With HSE, we obtain for SnHgCuAgSe4 [#82] a calculated least direct gap of 0.25 eV.
With r²SCAN, we obtain for LaMn16Rh15Si16 [Cm] a formation energy of -0.63 eV/atom.
Calculations on Bi5Sc6Te [#12] with GGA-PBEsol yield a volume of 25.9 Å³/atom.
With HSE, we obtain for Pd2BaS4 [#11] a calculated least direct gap of 1.95 eV and a calculated band gap with spin-orbit coupling of 1.77 eV.